DFT results

Compound; System; Theory; Remark; Result
nitrogen vacancy near the interface of silicon (111) with Si3N4; a-Si3N4 side, 3.2 Å from interface 1, site with 3 Si nearest neighbors; HSE06; "one site in one model; this method missed its lab check"; A_iso(29Si) of the atom with the highest spin population, q = 0 -747.6 MHz
Si_C near the 4H-SiC(0001)/Al2O3 interface; 4H-SiC (000-1) (C face) against Al2O3, interface 2, 0.5 Å deep on the 4H-SiC side, O_1Si_3 site; HSE06; "one site in one model; involves a charge that breaks a bond of the interface's own; this method missed its lab check"; A_iso(29Si) of the atom with the highest spin population, q = -1 -13.7 MHz
a C vacancy near the interface of nitrided SiO2 on the polar faces of 4H-SiC; 5.8 Å into the 4H-SiC from interface 2, the C face, (000-1), of 4H-SiC against nitrided SiO2, at a site bonded to 4 Si; HSE06; "one site in one model; this method missed its lab check"; A_iso(29Si) of the atom with the highest spin population, q = -1 -327.5 MHz
oxygen vacancy near the interface of silicon (111) with SiO2; a-SiO2 side, 2.4 Å from interface 1, site with 2 Si nearest neighbors; HSE06; "one site in one model; the carrier is trapped on other atoms nearby; its rebonding leaves an atom further out short of a bond; this method missed its lab check"; A_iso(29Si) of the atom with the highest spin population, q = +1 -305.2 MHz